Task: estimate the optB88-vdW//rev-vdW-DF2 result for the elementary step CoCl2* + H* → CoCl* + HCl* on Co/Si-terminated CoSi(100) (remark: this method puts whole depositions too far uphill).
Answer: ΔrE for separately adsorbed species 1.39 eV

Q: What does rev-vdW-DF2 give for the reaction CH3CH(CH3)NCHCH3* → CH3CH(CH3)NCCH3* + H* on Al-terminated θ-CuAl2(001) (remark: not checked against measurements)?
A: The ΔrE for separately adsorbed species is 0.77 eV.